Calculated properties

According to optB88-vdW//r²SCAN+rVV10, the reaction Ru(acac)(CO)2* + H2 → RuH(CO)2* + Hacac on amorphous Ta2O5 with 4.7 OH per nm², carrying the product of O-H* + Ru(acac)2(CO)2 → O-Ru(acac)(CO)2* + Hacac (1.27 nm² supercell) (remark: not checked against measurements; a lower path may exist; one patch of a glass that a learned potential made; the precursor's own reaction is doubtful; the reference surface relaxed to a lower form; the slab has a lower form) has an energy barrier with respect to the adsorbed state of 1.73 eV and an apparent barrier (transition state vs. separated reactants) of 1.62 eV.
According to optB88-vdW//r²SCAN+rVV10, the reaction Ru(dmpd)* + H2 → RuH(dmpd)* + H* (with that H on an atom that held the fragment) on β-Si3N4(0001) with 6.0 OH and 6.0 NH per nm², carrying the product of O-H* + Ru(dmpd)2 → O-Ru(dmpd)* + Hdmpd (1.50 nm² supercell) (remark: not checked against measurements; the precursor's own reaction is doubtful; the slab has a lower form) has an energy barrier with respect to the adsorbed state of 0.79 eV, an apparent barrier (transition state vs. separated reactants) of 0.61 eV and a ΔE_rxn (separated reactants → adsorbed products) of 0.16 eV.
According to ωB97M-V//r²SCAN+rVV10, the reaction O-H* + Ru(EtCp)2 → O-Ru(EtCp)* + EtCpH (Ru(EtCp)2 = bis(ethylcyclopentadienyl)ruthenium) on hydroxylated monoclinic HfO2(-111) slab with a terminal OH density of 2.3 nm⁻² and a bridging OH density of 2.3 nm⁻² (1.31 nm² supercell) (remark: r2SCAN+rVV10 missed its lab check on barriers) has an energy barrier with respect to the adsorbed state of 2.48 eV and an apparent barrier (transition state vs. separated reactants) of 1.28 eV.
At the HSE06-D3(BJ)//r²SCAN+rVV10 level, the reaction RuCp2 → Ru(C5H5)* + C5H5* (opening one of the surface's Si-Si bonds; RuCp2 = bis(cyclopentadienyl)ruthenium) on Cl-passivated Si(100)-2×1 with each dimer atom bonded to one Cl (1.18 nm² supercell) (remark: r2SCAN+rVV10 missed its lab check on barriers) shows an energy barrier with respect to the adsorbed state of 3.66 eV and an apparent barrier (transition state vs. separated reactants) of 3.08 eV.
According to r²SCAN+rVV10, the reaction [C8H18O3P]* + Ru(tmm)(CO)3 → [C8H18O3P]Ru(tmm)(CO)2* + CO (Ru(tmm)(CO)3 = tricarbonyl(trimethylenemethane)ruthenium) at a full inhibitor layer of octylphosphonic acid (bound by OctPO3H2 → PC8H18O3* + ½ H2; 5.0 per nm²), less one molecule per cell, on bare TiN(100) (1.78 nm² cell) (remark: not checked against measurements; from a constrained structure, not a true saddle; its electronic state is in doubt) has an energy barrier with respect to the adsorbed state of 3.86 eV.
According to HSE06-D3(BJ)//r²SCAN+rVV10, the reaction Si-H* + Hf(NMe2)4 → Si-NMe2* + HfH(NMe2)3 (Hf(NMe2)4 = tetrakis(dimethylamido)hafnium) on H/Si0.5Ge0.5(100)-(2×1) (two H per dimer, one on each atom) (1.22 nm² supercell) (remark: r2SCAN+rVV10 missed its lab check on barriers; an approximate top, which may be no true saddle; one random arrangement of the alloy) has an energy barrier with respect to the adsorbed state of 0.74 eV and an apparent barrier (transition state vs. separated reactants) of -0.09 eV.
According to RPBE//r²SCAN+rVV10, the reaction Ru(EtCp)(dmpd) → C14H19Ru* + H* (by C-H scission, on the surface's metal atoms; Ru(EtCp)(dmpd) = (2,4-dimethylpentadienyl)(ethylcyclopentadienyl)ruthenium) on distorted cubic TaN(100), bare (1.54 nm² supercell) (remark: r2SCAN+rVV10 missed its lab check on barriers; a higher saddle may lie on the way; a structure isn't fully relaxed; crowded by its periodic images; its electronic state is in doubt; other bonds change too; the adsorbed molecule has a nearly broken bond; the ideal slab's distortion is peculiar to this cell) has an energy barrier with respect to the adsorbed state of 1.06 eV.
At the optB88-vdW//r²SCAN+rVV10 level, the reaction Ta(NtBu)(NMe2)3 → Ta(NtBu)(NMe2)2* + NMe2* (Ta(NtBu)(NMe2)3 = (tert-butylimido)tris(dimethylamido)tantalum) at a full inhibitor layer of butanethiol (bound by BuSH → C4H9S* + ½ H2; 5.9 per nm²), less one molecule per cell, on Mo (110), bare (1.54 nm² supercell) (remark: not checked against measurements; from a constrained structure, not a true saddle; its electronic state is in doubt; the inhibitors move aside, over an unknown barrier) shows an energy barrier with respect to the adsorbed state of 6.15 eV.
According to HSE06-D3(BJ)//r²SCAN+rVV10, the reaction Si3H8 → SiH(SiH3)2* + H* (with one of the surface's OH pulled off it and onto the Si in the product's settled form, so that the unit has no bond to the surface) on amorphous Al2O3 with 7.2 OH per nm² (1.11 nm² cell) (remark: r2SCAN+rVV10 missed its lab check on barriers; a higher saddle may lie on the way; includes a surface proton's move; one patch of a glass that a learned potential made; the slab has a lower form) has an energy barrier with respect to the adsorbed state of 1.54 eV.
According to r²SCAN+rVV10, the reaction C4H9S* → C4H8 + S* + H* at a full inhibitor layer of butanethiol (bound by BuSH + OH* → C4H9S* + H2O; 3.8 per nm²) on disordered RuO2 layer on Ru(0001), with 3.8 OH per nm² (a model of ruthenium's native oxide) (1.57 nm² cell) (remark: this method missed its lab check on layers' densities and losses; its electronic state is in doubt; one patch of a glass that a learned potential made) has an energy barrier of 1.60 eV.
According to rev-vdW-DF2//r²SCAN+rVV10, the reaction C4H11OSi* → CH2* + C3H9OSi* at a full inhibitor layer of methoxytrimethylsilane (bound by SiMe3(OMe) → SiC4H11O* + ½ H2; 2.5 per nm²) on Ru (0001), bare (1.57 nm² supercell) (remark: r2SCAN+rVV10 missed its lab check on layers' densities and losses; an unconfirmed saddle; some of the layer's molecules broke further as it was packed) has an energy barrier of 0.17 eV.
At the RPBE//r²SCAN+rVV10 level, the reaction Ru(PhEt)(Et-chd) → Ru(Et-chd)* + PhEt* (Ru(PhEt)(Et-chd) = (1-ethyl-1,4-cyclohexadiene)(ethylbenzene)ruthenium) on Co (0001), bare (1.47 nm² supercell) (remark: r2SCAN+rVV10 missed its lab check on barriers; from a constrained structure, not a true saddle; the adsorbed molecule has a nearly broken bond) shows an energy barrier with respect to the adsorbed state of -0.25 eV.